DFT results

Within dielectric-dependent r2SCAN hybrid on r2SCAN geometries, Sn on Si's site at the Si core of the basal 90° Shockley partial in SiC (carborundum) [P63mc] (4H polytype, Burgers vector 1/3⟨1-100⟩, line along ⟨11-20⟩, glide plane (0001), core structure: glide set, with the single-period reconstruction, one defect per 12.3 Å of line) (remark: the same calculation in r2SCAN missed its lab check in Si) is found to have a dislocation binding energy of the defect with charge 0, positive if attractive of 0.83 eV.

Within HSE06 on r2SCAN geometries, interstitial Be at the In core of the 90° Shockley partial in InP (indium monophosphide) [F-43m] (Burgers vector 1/6⟨112⟩, line along ⟨110⟩, glide plane (111), core structure: glide set, with the double-period reconstruction, one defect per 16.7 Å of line) (remark: the same calculation in r2SCAN missed its lab check in Si; the clean core has a lower form, which was corrected for; the core shifts or is rebuilt, so it depends on the defects' spacing; includes the potential of a charged line, which depends on the cell) is found to have a binding energy to the dislocation (positive = attractive) at a Fermi level 0.82 eV above the VBM of 1.55 eV and a binding energy to the dislocation (positive = attractive) at a Fermi level 1.35 eV above the VBM of 1.55 eV.

Within r2SCAN, interstitial O at the As core of the Lomer edge dislocation in GaAs [F-43m] (Burgers vector 1/2⟨110⟩, line along ⟨110⟩, glide plane (001), core structure: 5/7 ring, one defect per 16.0 Å of line) (remark: this method missed its lab check in Si; may be much too strong, as the cell's other dislocations add to the shear; the crystal between the cell's cores is strongly sheared) is found to have a dislocation binding energy of the defect with charge 0, positive if attractive of 1.40 eV.

Within r2SCAN, interstitial V at the 30° Shockley partial in Si (elemental silicon) [Fd-3m] (Burgers vector 1/6⟨112⟩, line along ⟨110⟩, glide plane (111), core structure: glide set, with its core atoms paired along the line, one defect per 15.4 Å of line) (remark: this method missed its lab check) is found to have a binding energy to the dislocation (positive = attractive) at a Fermi level 0.14 eV above the VBM of 0.16 eV and a binding energy to the dislocation (positive = attractive) at a Fermi level 0.73 eV above the VBM of 0.16 eV.